Calculated properties

With DFT-PBEsol, we obtain for orthorhombic FeN2 [Pnnm] a lattice constant a of 3.823 Å, a lattice constant b of 4.565 Å and a lattice constant c of 2.528 Å. Calculations on tetragonal Ru2CoNi2Al5(110) [P4/mmm] (6.2 Å film) with DFT-HSE06 yield a computed band gap of 0.00 eV. Calculations on a neutral C interstitial in Sc2ZrGa9 [P4/mmm] (48-atom cell) with DFT-r2SCAN yield a density of states within about 0.4 eV of the Fermi level of 0.335 states/eV per atom. Calculations on cubic SnO2(001) [Fd-3m] (8.9 Å film) with PET-OMAD-S (machine-learned potential) yield a surface energy of 0.93 J/m². With r2SCAN+rVV10, we obtain for a neutral Rb vacancy in Rb2ReFCl5 [I4mm] (36-atom cell, from the pure elements) (remark: doubtful: it includes the strain energy of another functional's geometry) a formation energy of 4.75 eV. Calculations on a sulfur substitutional on selenium (site 4 of 6) in monoclinic Cu3GaAl2Se6 [C2] (1 in 12) with DFT-HSE06 (remark: doubtful: it includes the strain energy of another functional's geometry) yield a substitution energy of -0.23 eV. Calculations on monoclinic Pt2Ni3Al5(110) [P2/m] (10.9 Å film) with PET-OMAD-S (machine-learned potential) yield a surface energy of 1.87 J/m². With rVV10, we obtain for a two-dimensional structure of monoclinic InSb5Te9 [Cm] (2 layers) a cleavage energy of 0.45 J/m². With DFT-r2SCAN, we obtain for rhombohedral TbTlSe2 [R-3m] a formation energy of -1.55 eV per atom. Calculations on PbSnTe2 [R3m] with DFT-r2SCAN yield a computed band gap of 0.57 eV. Calculations on a neutral O interstitial in Ga5Al3N4P4 [R3m] (48-atom cell, from the pure elements) with DFT (LDA) (remark: doubtful: it includes the strain energy of another functional's geometry) yield a formation energy of -2.62 eV. Calculations on a thin film exposing the (100) face of NiAgZn4 (about 13 Å thick ({001} on the underlying tetragonal axes), with Li for the outermost Zn) with DFT-HSE06 yield a computed band gap of 0.00 eV. Calculations on tetragonal RaAgSF(100) [P4/nmm] (4.3 Å film) with PET-MAD-S 1.6 (machine-learned potential) yield a surface energy of 0.56 J/m². With r2SCAN+D3(BJ), we obtain for the (100) surface of BeHg3S4 [I-42m] (11.2 Å film) an electron affinity of 5.48 eV. With DFT-r2SCAN, we obtain for the (100) surface of RhNi [I41/amd] (3.6 Å film) a computed band gap of 0.00 eV. With WC, we obtain for Te substituting for Br in a sheet of NbS2Br2 (1 in 12) an electron affinity of 5.14 eV.